Calculations on a Zn atom (with a share of the trapped electrons; neighbours O at 1.92, 1.94 and 2.02 Å; nearest metal In at 2.64 Å; 1.94 Å from the defect) at an O vacancy holding one H (charge -1; as H on metal; the missing O was bonded to 1 In, 1 Ga and 1 Zn; nearest metals In at 1.5 Å, Ga at 1.7 Å, Zn at 1.9 Å, Zn at 3.4 Å and Zn at 3.4 Å) in a-InGaZnO4 (low density, 5.24 g/cc) with r²SCAN (remark: such values missed their lab check; a learned potential made the glass; metals trap two of the electrons, and in HSE06 such forms are almost never as stable as charge +1) yield a quadrupole coupling C_Q of ⁶⁷Zn of 15.7 MHz and a field-gradient asymmetry η of 0.72.